Computed values

Q: What does HSE06 give for a neutral Ga vacancy (site 2 of 5) in Ga5Al3P5As3 (space group P1) (32-atom cell) (remark: doubtful: a missing or small moment may come from starting with too little spin, or none)?
A: The calculated HOMO-LUMO gap is 0.000 eV, the total spin moment per cell is 0.000 Bohr magnetons and the maximum atom-resolved spin moment is 0.000 Bohr magnetons.

Task: estimate the r2SCAN result for HgZn4S3Te2(010) (space group Cm) (t_film = 6.1 Å).
Answer: VBM depth below vacuum 5.8 eV

Q: What does r2SCAN+SOC give for Cd substituting for Ag in YRhAuAg (space group Pmmm) (1 in 8)?
A: The substitution energy is 0.2 eV.

Task: estimate the PBEsol result for Hf2Ta2NbC5(110) (space group I4/mmm) (t_film = 9.0 Å).
Answer: DOS within ~0.2 eV of E_F 0.209 states/eV per atom

Q: What does r2SCAN give for a Re_Co center in L12 CoPt3 (1 out of 8)?
A: The DOS within ~0.4 eV of E_F is 0.749 states/eV per atom, the spin polarization around the Fermi energy is -12.08 %, the total spin moment per cell is 21.68 Bohr magnetons and the maximum atom-resolved spin moment is 2.344 Bohr magnetons.

Q: What does PBEsol+SOC give for MnFeCo2As2 (space group Pmc2_1)?
A: The net spin moment is 0.9 μB/atom.

Task: estimate the r2SCAN+rVV10 result for Cs2Ag2CrTe4 (space group C2/m).
Answer: average volume per atom 32 Å^3/atom

Q: What does HISS give for an Ag_Zn center in LaPt2Zn3 (space group P6/mmm) (1 out of 18)?
A: The DOS within ~0.4 eV of E_F is 0.337 states/eV per atom.

Task: estimate the PBEsol result for GaAl2B2As5(11-20) (space group R3m) (t_film = 3.8 Å).
Answer: calculated smallest direct gap 1.198 eV

Q: What does r2SCAN give for Nb3Ru4Al (space group P4/mmm)?
A: The DOS within ~0.4 eV of E_F is 0.654 states/eV per atom.

Q: What does HSE06 give for Co3Pt2NiSi3 (space group P3m1) (remark: doubtful: it includes the strain energy of another functional's geometry)?
A: The formation enthalpy is -0.3 eV/atom.

Task: estimate the rev-vdW-DF2+SOC result for FeCoPt(11-20) (space group P-6m2) (t_film = 4.1 Å).
Answer: DOS within ~0.2 eV of E_F 0.996 states/eV per atom, maximum atom-resolved spin moment 2.924 Bohr magnetons and magnitude of the largest atomic orbital magnetic moment 0.084 Bohr magnetons

Task: estimate the r2SCAN+D3(BJ) result for a B_Si center in CrSiTe3 (space group R-3) (1 out of 6).
Answer: lattice parameter along the a axis 6.785 angstrom, c-axis lattice parameter 20.00 angstrom, average bond length at the dopant site (4 nearest neighbors) 2.188 angstrom and relative variation of the volume per atom -4.011 %

Q: What does SOGGA give for NbV5(10-10) (space group P-3m1) (t_film = 3.7 Å)?
A: The DOS within ~0.2 eV of E_F is 1.736 states/eV per atom.

Q: What does HSE06 give for a Ba_Sr center in SrZn2Al6 (space group P4/mmm) (1 out of 4) (remark: doubtful: it includes the strain energy of another functional's geometry)?
A: The substitution energy is 0.3 eV.

Task: estimate the r2SCAN+D3(BJ) result for ordered Al0.75In0.25Se (space group Cm).
Answer: average volume per atom 26 Å^3/atom

Task: estimate the r2SCAN result for MgCdHg2Te4 (space group P4mm).
Answer: lattice parameter along the a axis 4.196 angstrom, c-axis lattice parameter 12.98 angstrom, mass density 7.617 g/cc, mean NN distance 2.964 angstrom and mean Te–neighbor distance (6 nearest neighbors) 3.062 angstrom

Task: estimate the TM result for Pb substituting for Ta in 2H-TaS2 (space group P63/mmc) (1 in 8) (remark: doubtful: it includes the strain energy of another functional's geometry).
Answer: substitution energy 5.2 eV

Q: What does r2SCAN give for YNbSe4 (space group C2/c)?
A: The mean Nb–neighbor distance (6 nearest neighbors) is 2.599 angstrom.

Q: What does HSE06 give for IrPt2Al4 (space group C2/m)?
A: The calculated E_g is 0.0 eV.

Task: estimate the HSE06 result for AgCd2GaS4(100) (space group I-42m) (t_film = 5.7 Å).
Answer: mean NN distance 2.318 angstrom, film thickness measured between the outermost atomic centers 5.891 angstrom and shortest interatomic distance d_min 2.203 angstrom

Task: estimate the LDA result for a slab cut parallel to the (0001) plane of Ni2Sn3 (roughly 11 Å in thickness, outermost Ni sites occupied by Au).
Answer: DOS within ~0.2 eV of E_F 0.590 states/eV per atom

Task: estimate the HSE06 result for I substituting for Te (site 1 of 2) in Sc6As2Te3Se (space group P-1) (1 in 9).
Answer: substitution energy 1.1 eV

Task: estimate the MEAM (force field) result for the (001) surface of CoPd2 (space group C2/m) (11.9 Å film).
Answer: surface energy 1.7 J/m2

Task: estimate the HSEsol result for InAlBP3 (space group Imm2).
Answer: calculated smallest direct gap 1.148 eV

Task: estimate the r2SCAN0 result for AlGaTe5 (space group P1).
Answer: calculated E_g 1.9 eV

Q: What does PBEsol+SOC give for a Te_Ta center in trirutile Ta2VO6 (25% Te substitution) (remark: not the ground state)?
A: The total spin moment per cell is 4.994 Bohr magnetons, the maximum atom-resolved spin moment is 2.143 Bohr magnetons and the magnitude of the largest atomic orbital magnetic moment is 0.075 Bohr magnetons.

Task: estimate the rev-vdW-DF2 result for W3ReSe8 (space group Pmm2) (remark: doubtful: the average over energy may be far from the value at the Fermi level itself, and can even change the other way).
Answer: DOS within ~0.4 eV of E_F 0.214 states/eV per atom

Q: What does r2SCAN give for a neutral V_Ta center (next to 2 As and 4 P) in Ta3Nb3AsP5 (space group P1) (48-atom supercell, referenced to the pure elements)?
A: The E_f is 3.9 eV.

Q: What does LDA give for Ni substituting for Al (site 4 of 5) in In3Al5P8 (space group R3m) (1 in 20) (remark: doubtful: the moment doesn't fit the electron count, so bands are partly filled on this k-mesh)?
A: The total spin moment per cell is 0.869 Bohr magnetons and the maximum atom-resolved spin moment is 0.387 Bohr magnetons.

Task: estimate the PET-OMat-S (machine-learned potential) result for a Ni_Ru center (8-fold site) in NbRu2RhAl2 (space group P4mm) (1 out of 8).
Answer: substitution energy 0.2 eV

Task: estimate the DD-PBE0 result for ordered Cd0.8Zn0.2S (space group I-4).
Answer: calculated largest energy gap near the Fermi level 2.269 eV and calculated HOMO-LUMO gap 2.269 eV